Within r2SCAN+rVV10, the band of the rock of PH2 bonded to Ge (one mode per cell) at the reacting site after the step PH3(g) → PH2* + H* (at the two atoms of one dimer (bare Ge and bare Ge)) on clean (2 × 1) Si(001) surface (2.4 nm² supercell) (remark: not checked against measurements; this method's intensities are noisy on Si and Ge, and weak ones by twofold or more; the product may have lower forms) is found to have an out-of-plane IR intensity per cell of 1.7 km/mol.
Within r2SCAN+rVV10, the band of the O-C stretch of CH3 bonded to O (mixed with the antisymmetric Si-O stretch of O bonded to two Si; the lower in wavenumber of 2 such; one mode per cell) at the reacting site after the step O-H* + SiPh(OMe)3 → O-SiPh(OMe)2* + MeOH on amorphous SiO<sub>2</sub> with 4.1 OH/nm² (1.5 nm² supercell) (remark: not checked against measurements; one small patch, and a learned potential made the glass; the product may have lower forms) is found to have an out-of-plane IR intensity per cell of 4.3 km/mol.